First-principles data

Within r2SCAN+rVV10, Co1 Sb1 Se1 in P2_13 is found to have a calculated band-gap energy of 0.7 eV. Al3 B1 N4 in Pmn2_1 was studied in DD-RSH-CAM, where its calculated band-gap energy equals 6.7 eV. Within r2SCAN+rVV10, Al2 Ga2 Mg1 Se6 Te2 Zn1 in Cmm2 is found to have a calculated band-gap energy of 1.0 eV. 27R-silicon carbide was studied in HSE06 hybrid DFT, where its calculated band-gap energy equals 2.9 eV. As measured, SiC (hexagonal, P63mc) has a band gap of 3.26 eV. Within HSE06 hybrid DFT, CaHg2Cd2O4(OH)Cl in C2/m is found to have a calculated band-gap energy of 1.9 eV. Al1 As10 Ga7 In2 in P1 (start: r²SCAN) was studied in GW (G₀W₀@r2SCAN), where its calculated band-gap energy equals 1.4 eV. Within HSE06 hybrid DFT, Gd1 O6 Os1 Sr2 in C2/m is found to have a calculated band-gap energy of 2.2 eV. Within HSE06 hybrid DFT, La2 O9 W2 in Pbcn is found to have a calculated band-gap energy of 3.5 eV. WOTe7Cl5 in Pcca was studied in r2SCAN+rVV10, where its calculated band-gap energy equals 0.6 eV. Within r2SCAN+rVV10, Mg1 S2 Tl2 in C2/c (spin polarization neglected) is found to have a calculated band-gap energy of 1.7 eV. Be1 Cu2 S4 Si1 in I-42m was studied in DD-r2SCANH with spin-orbit coupling, where its calculated band-gap energy equals 2.9 eV. Within r2SCAN meta-GGA, Al2 Ga8 Mg3 P16 Sn3 in Pmn2_1 is found to have a calculated band-gap energy of 1.6 eV. Within HSE06 with spin-orbit coupling, Bi1 Na1 Te2 in R-3m is found to have a calculated band-gap energy of 0.8 eV. Within HSE06 hybrid DFT, CrGeTe3 in R-3 is found to have a calculated band-gap energy of 0.8 eV. Experiment gives CrGeTe3 (R-3) a band gap of 0.6 eV (indirect, approximate). Within GW (G₀W₀@r2SCAN), Ba3 Be1 O4 in R-3c (start: r²SCAN) is found to have a calculated band-gap energy of 4.7 eV. Mg1 Pt3 in Pm-3m was studied in r2SCAN meta-GGA, where its calculated band-gap energy equals 0.0 eV.